formula, symmetry, system, theory, remark, result
the reaction IrCp(CO)2* → IrCp(CO)* + CO* on Ir(111), -, -, rev-vdW-DF2, -, breaking Ir-C bond distance at the TS 2.41 Å; magnitude of the TS imaginary frequency with the slab atoms held fixed 79 cm⁻¹; net atomic Bader charges summed over the adsorbate in the transition state 0.06 e; zero-point energy correction to the forward activation energy 0.04 eV
amorphous InGaZnO_x (In/Ga/Zn molar ratio 4/1/1), -, "O atom (neighbours Ga at 1.87 Å (which has 5 O), In at 2.10 Å (6 O), In at 2.10 Å (5 O); 2.39 Å from the defect) at an O vacancy (charge +2; the missing O was bonded to 3 In and 1 Zn; nearest metals In at 2.4 Å, In at 2.4 Å, In at 2.5 Å, Zn at 2.5 Å and Zn at 3.2 Å), 1 eV broadening, energy scale calibrated to ZnO's measured peak", r2SCAN with a full core hole, such values missed their lab check; a learned potential made the glass, oxygen K-edge XAS onset (0.25 Mb cross-section threshold) 532.08 eV; centroid energy of the O K-edge absorption spectrum between 528 and 548 eV 538.69 eV; photon energy of the 1st of 4 absorption maxima at the oxygen K edge 534.1 eV; energy position of oxygen K-edge XANES peak 2 of 4 536.5 eV; energy of the 3rd of 4 absorption maxima at the oxygen K edge 539.3 eV; O K-edge XANES peak energy (peak 4 of 4) 546.6 eV
gas-phase reaction MnEt(CO)5 → Mn(CO)5 + Et, -, -, CCSD(T)//PBE0-D3(BJ), a large T1 diagnostic, bond-breaking enthalpy at 298 K 196.6 kJ/mol
Si, #227, "primary Si recoil, bonded to 4 Si, 144-atom cell at 0 K, kicked about 3° off [-3-1-1], 57° from pointing at a bonded neighbour, on a line that passes 0.2 Å from the Si atom 4.5 Å ahead", r2SCAN molecular dynamics, -, greatest distance of the primary recoil atom from its original site for an initial kinetic energy of 6.91 eV 1.91 Å; greatest distance of the primary recoil atom from its original site for an initial kinetic energy of 8.29 eV 2.26 Å; greatest distance of the primary recoil atom from its original site for an initial kinetic energy of 9.95 eV 2.54 Å; greatest distance of the primary recoil atom from its original site for an initial kinetic energy of 11.9 eV 2.73 Å; greatest distance of the primary recoil atom from its original site for an initial kinetic energy of 14.3 eV 2.88 Å; greatest distance of the primary recoil atom from its original site for an initial kinetic energy of 17.2 eV 3.00 Å
CCN adsorbed on the (111) facet of CoSi2 with Si as the terminating layer, -, -, optB88-vdW//rev-vdW-DF2, the same calculation in rev-vdW-DF2 missed its lab check, formation energy w.r.t. CH4(g) + NH3(g) + H2(g) 4.46 eV
NH2/NH-terminated β-Si3N4(10-10) with 4.5 NH2 nm⁻² and 4.5 NH nm⁻², -, surface Si atom (bonded to 4 N; 3.2 Å below the surface's top heavy atom; one of 6 alike), r2SCAN+rVV10, -, minimum bond distance r_min(Si–N) 1.72 Å; max. Si-N bond distance 1.74 Å
Mo, #229, "step running along the [010] direction on the (100) facet, unreconstructed, one layer high, from the vicinal (301) surface with terraces 4.7 Å wide", LDA on rescaled PBEsol geometries, such dipoles came out smaller than the few measured ones, step dipole per period along the edge (positive values lower the work function) 0.015 D
a-In-Ga-O (cation ratio In:Ga = 2:1), -, "Ga atom (neighbours O at 1.89, 1.91, 2.02, 2.03, 2.10 and 2.23 Å; nearest metal Ga at 2.99 Å; 2.65 Å from the defect) at interstitial H (charge +1; as a hydroxyl; nearest metals Ga at 2.5 Å, Ga at 2.6 Å, Ga at 2.6 Å, In at 2.8 Å and In at 2.9 Å)", LAK ΔSCF on r2SCAN geometries, "not checked against measurements; a learned potential made the glass; without the cell's charged background, about 0.2 eV higher per unit of positive charge", Ga 2p core-level binding energy shift relative to the Ga average in the defect-free film 0.32 eV
HfSiO4, I41/amd, In on Si's site, DD-RSH-CAM, this charge state isn't settled, "shortest In–O bond length, q = -3 2.06 Å; In off-site displacement, q = -3 0.63 Å"
Sc-doped antipolar orthorhombic Pbca Hf0.5Zr0.5O2 with 6.25% Sc on the cation sites and 1.56% charge-compensating O vacancies on the O sites, -, "clamped to the polar phase's (001) plane at -2% biaxial strain, in its own lowest orientation, one quasi-random Hf15Zr15Sc2O63 cell", r2SCAN meta-GGA, not checked against measurements, film energy relative to the polar orthorhombic phase (Pca2_1) film -40.9 meV per formula unit
gas-phase reaction Hf(NMe2)3(NEtMe) → Hf(NMe2)3 + NEtMe, -, -, ωB97M-V//PBE0-D3(BJ), not checked against measurements, bond-breaking enthalpy at 298 K 397.0 kJ/mol; reaction free energy at 298 K and 1 bar 339 kJ/mol; reaction free energy at 500 K and 1 bar 298 kJ/mol; reaction free energy at 700 K and 1 bar 258 kJ/mol
a bilayer of MoSSe (S-Mo-Se from the bottom) on MoSSe (Se-Mo-S from the bottom) midway between AbA BcB and AbA CaC stacking, -, "sites lettered from the bottom, anions in capitals, doped by two symmetric gates, carriers at 300 K, atoms held fixed", DFT-LDA, not checked against measurements, "Fel − Fel(AbA BcB) at 3×10¹³ holes per cm² 23.52 meV per unit cell; Fel − Fel(AbA BcB) at 1×10¹³ holes per cm² 22.15 meV per unit cell; Fel − Fel(AbA BcB) at 0.3×10¹³ holes per cm² 21.56 meV per unit cell; electronic free energy relative to AbA BcB stacking with no carriers 21.29 meV per unit cell; electronic free energy minus that of the AbA BcB-stacked structure, both doped with 0.3×10¹³ electrons per square centimeter 21.32 meV per unit cell; electronic free energy minus that of the AbA BcB-stacked structure, both doped with 1×10¹³ electrons per square centimeter 21.37 meV per unit cell"
H_i near the interfaces of Hf0.5Zr0.5O2 with a SiO2 interlayer on Si(001), -, "0.3 Å into the amorphous SiO2 from interface 4, the lower (001) face of Si against SiO2, bonded to 1 O at charge +1, bonded to 1 Si at charge -1", HSE06 hybrid DFT, one site in one model; its depth differs with its charge; this method missed its lab check; includes rebonding, mass-weighted structural difference between the equilibrium geometries in charge states +1 and -1 10.7 amu^½ Å
CH3CH2I adsorbed on Co(0001), -, -, rev-vdW-DF2, -, ΔZPE_ads -0.01 eV; net adsorbate charge (Bader partitioning of the electron density) 0.07 e; change in work function due to adsorption of one adsorbate per 0.85 nm² -1.21 eV; maximum harmonic vibrational wavenumber of the adsorbate 3045 cm⁻¹
OH-terminated amorphous SiO2 (4.1 OH nm⁻²), -, "reaction OH* + OctPO3H2 → C8H18O3P* + H2O (OctPO3H2 = octylphosphonic acid), 2.90 nm² cell", HSE06-D3(BJ)//r2SCAN+rVV10, r2SCAN+rVV10 missed its lab check on barriers; one patch of a glass that a learned potential made; the slab has a lower form, surface reaction barrier starting from the adsorbed state 1.13 eV; apparent barrier (transition state vs. separated reactants) -0.79 eV
aqueous half-reaction [Au(OH)(H2O)3]²⁺ + 2 e⁻ ⇌ [Au(OH)(H2O)] + 2 H2O, -, -, ωB97M-V/SMD//B3LYP-D4 with 12 explicit outer waters plus a DLPNO-CCSD(T) correction found without them, the method's mean absolute error on like measurements is 0.09 V, standard redox potential (vs. SHE) 1.27 V
the gas-phase dissociative electron attachment e⁻ + GeMe(vinyl) → GeMe + C2H3⁻, -, -, CCSD(T)//ωB97X-D3(BJ), not checked against measurements, thermodynamic threshold energy at 0 K 2.54 eV
"hydroxylated β-Ga2O3(010), with 5.8 terminal OH and 5.8 bridging OH per nm²", -, "etch step HCl(g) → Cl (on 1 Ga) + H (on 1 OH) (HCl splitting its H-Cl bond, starting over Ga and O), 1.37 nm² cell", r2SCAN+rVV10, -, "slab HOMO energy vs. vacuum before the reaction step -6.92 eV; pre-reaction lowest unoccupied energy level of the slab with respect to vacuum -3.52 eV; Δμ⊥ per cell (initial surface → adsorbed products, outward positive) -0.08 e Å"
neutral He atom interacting with a neutral Pd atom in vacuum, -, "lowest electronic state found, positive if the Pd end is positive", scalar-relativistic r2SCAN, -, dipole moment at a separation of 0.7 Å 1.97 D; dipole moment at a separation of 0.8 Å 1.98 D; dipole moment at a separation of 0.9 Å 1.95 D; dipole moment at a separation of 1 Å 1.86 D; dipole moment at a separation of 1.1 Å 1.68 D; dipole moment at a separation of 1.2 Å 1.44 D
ZrSi2, #63, missing silicon atom, RPBE, the same calculation in r2SCAN missed its lab check on diffusion in compounds, effective formation energy at 300 °C and exact stoichiometry 1.02 eV
AlN, -, "carbon substituting for aluminum, charge -1, Cs symmetry", HSE06 at r2SCAN's lattice, -, average distance between the defect C atom and 3 neighboring N atoms 1.574 Å
amorphous InGaZnO_x (In/Ga/Zn molar ratio 1/1/4), -, "Zn atom (neighbours O at 1.95, 1.96 and 1.98 Å; H at 1.70 Å; nearest metal Zn at 2.86 Å; 1.7 Å from the defect) at an O vacancy holding one H (charge +1; as H on metal; the missing O was bonded to 4 Zn; nearest metals Zn at 1.9 Å, Zn at 2.1 Å, Zn at 2.4 Å, Zn at 2.8 Å and Zn at 2.9 Å)", HSE06 on r2SCAN geometries, such values missed their lab check; a learned potential made the glass, zinc-67 quadrupolar coupling C_Q -6.1 MHz; asymmetry parameter of the nuclear quadrupole interaction 0.49
formation of cyclo[CCH2CH2CH(O)CHCH2CH2CH]* and H* from cyclo[CH(O)CH2CH2CHCHCH2CH2CH]* on the Ru(0001) facet, -, -, harmonic transition-state theory on rev-vdW-DF2, this method missed its lab check on barriers, "log10 kf(200 °C) in s⁻¹ 12.6; log10 kf(300 °C) in s⁻¹ 12.7; log10 kf(400 °C) in s⁻¹ 12.8; common logarithm of the rate constant of the back reaction in s⁻¹ per site, at 300 °C and unit coverages 7.7"
dissociation of adsorbed HCHO into CH2* and O* on Al-terminated Al3Ta(110), -, -, harmonic transition-state theory on optB88-vdW//rev-vdW-DF2, the same calculation in rev-vdW-DF2 missed its lab check on barriers, "log10 kf(200 °C) in s⁻¹ 11.3; log10 kf(300 °C) in s⁻¹ 11.6; log10 kf(400 °C) in s⁻¹ 11.9; common logarithm of the rate constant of the back reaction in s⁻¹ per site, at 300 °C and unit coverages -2.7; log10 of the reactive sticking coefficient at 300 °C 0.0"